DFT results

The reaction Hf(NMe2)4 → C8H23HfN4* + H* (by C-H scission; Hf(NMe2)4 = tetrakis(dimethylamido)hafnium) at a full inhibitor layer of 2,2,6,6-tetramethyl-3,5-heptanedione (enol) (bound by Hthd → C11H19O2* + ½ H2; 1.9 per nm²), less one molecule per cell, on clean Ru(0001) (A = 1.57 nm², P = 10 Pa) was studied in transition-state theory on rev-vdW-DF2//r2SCAN+rVV10 (remark: not checked against measurements; assumes that the H is carried off; with estimated vibrations), where its log10(net TOF / s⁻¹) at 150 °C, without competing reactions equals 1.4, its log10(net TOF / s⁻¹) at 250 °C, without competing reactions equals -0.1 and its log10(net TOF / s⁻¹) at 350 °C, without competing reactions equals -1.2. The etch step (*O)SiF3 + CH3F(g) → *OCH3 + SiF4(g) (CH3F breaking the last Si-O back bond; once the site has reacted with 2 HF) on noncrystalline SiO₂ surface with 4.1 OH per 100 Å² (Si site, reactant r(Si-F) = 1.56, 1.57, 1.57 Å and r(Si-O) = 1.60 Å, rupture of the 1.60 Å bond, A_cell = 1.45 nm²) was studied in transition-state theory on RPBE//r2SCAN+rVV10 (remark: r2SCAN+rVV10 missed its lab check on barriers; one patch of a glass that a learned potential made; one site of one small amorphous model; the surface is metastable, as it has a lower form), where its common logarithm of the rate in s⁻¹ per empty site for crossing the barrier from the gas at 1 Torr and 25 °C equals -39.4, its common logarithm of the rate in s⁻¹ per empty site for crossing the barrier from the gas at 1 Torr and 250 °C equals -21.8 and its common logarithm of the rate in s⁻¹ per empty site for crossing the barrier from the gas at 1 Torr and 600 °C equals -12.2.